| formula | symmetry | theory | shear modulus μ [GPa] | modulus of elasticity [GPa] |
|---|---|---|---|---|
| DyFe2Al2B | P4/mmm, #123 | r²SCAN | 89 | 209 |